[DFT-LDA] Bi4TeSeS (R-3m), 2 + 2 superlattice: volume per atom = 29.7 Å3/atom